Within r²SCAN, monoclinic Y6Se5S (C2/m) is found to have a R(450 nm) of 25 %, a R(550 nm) of 54 %, a R(633 nm) of 66 % and a R(650 nm) of 68 %.
Within r²SCAN, monoclinic La3Pd4Au2 (C2/m) is found to have a R(450 nm) of 47 %, a R(550 nm) of 45 %, a R(633 nm) of 44 % and a R(650 nm) of 44 %.
Within r²SCAN, T2-phase Ta5GeB2 is found to have a R(450 nm) of 47 %, a R(550 nm) of 49 %, a R(633 nm) of 52 % and a R(650 nm) of 53 %.
Within r²SCAN, Sc2Ir5B2P (P4/mbm) is found to have a R(450 nm) of 50 %, a R(550 nm) of 52 %, a R(633 nm) of 47 % and a R(650 nm) of 47 %.
Within r²SCAN, tetragonal PtAsO4 (I41md) is found to have a R(450 nm) of 19 %, a R(550 nm) of 36 %, a R(633 nm) of 33 % and a R(650 nm) of 32 %.
Within r²SCAN, tetragonal CuAgAuZn (I-4m2) is found to have a R(450 nm) of 48 %, a R(550 nm) of 89 %, a R(633 nm) of 95 % and a R(650 nm) of 95 %.
monoclinic Ti6WGa5 (C2/m) was studied in r²SCAN, where its R(450 nm) equals 50 %, its R(550 nm) equals 53 %, its R(633 nm) equals 56 % and its R(650 nm) equals 56 %.
Within r²SCAN, tetragonal Sc6C2Sb3 (I4/mmm) is found to have a R(450 nm) of 42 %, a R(550 nm) of 39 %, a R(633 nm) of 40 % and a R(650 nm) of 39 %.
Within r²SCAN, orthorhombic Er5Ni3Al3Ge4 (Pmmn) is found to have a R(450 nm) of 48 %, a R(550 nm) of 49 %, a R(633 nm) of 53 % and a R(650 nm) of 53 %.
Within r²SCAN, rhombohedral Sc2Ni3Ge (R-3m) is found to have a R(450 nm) of 45 %, a R(550 nm) of 53 %, a R(633 nm) of 54 % and a R(650 nm) of 55 %.
BaIn2Sn6 (Immm) was studied in r²SCAN, where its R(450 nm) equals 65 %, its R(550 nm) equals 66 %, its R(633 nm) equals 64 % and its R(650 nm) equals 64 %.
Within r²SCAN, Ti2RuGe2 (P4/mbm) is found to have a R(450 nm) of 50 %, a R(550 nm) of 51 %, a R(633 nm) of 49 % and a R(650 nm) of 48 %.